formula; symmetry; theory; result; lab value
hexagonal Nb4SnC2Bi; P-6m2, No. 187; DFT-r2SCAN; "average Bader volume per Nb atom 13.9 Å^3; average Bader volume per Sn atom 24.9 Å^3; average Bader volume per C atom 12.0 Å^3; average Bader volume per Bi atom 26.2 Å^3"; -
monoclinic LiEu2Al(CN2)4; C2/c, No. 15; DFT-HSE06; calculated bandgap energy 2.31 eV; -
monoclinic SnNbI6; C2/m, No. 12; r2SCAN+rVV10 shifted to the HSE06 gap; "refractive index n (λ → ∞) 2.70; high-frequency dielectric constant 7.27; refractive index n (λ = 589 nm) 2.49; birefringence Δn at long wavelengths 0.592; birefringence at a wavelength of 589 nm 0.241; threshold energy for direct absorption of 1 per micrometer 0.99 eV"; -
rhombohedral Pb3(AsO4)2; R-3m, No. 166; DFT-r2SCAN; "energy above the hull (EAH) 22 meV/atom; atomization energy per atom 4.27 eV per atom; crystal density 7.92 g/cc; heat of formation with spin-orbit effects included -1.346 eV per atom"; Pb3(AsO4)2 (phase not stated): density = 7.8 g/cm³ (given as specific gravity), formation enthalpy = -1780.2 kJ/mol (single crystal, 298.15 K)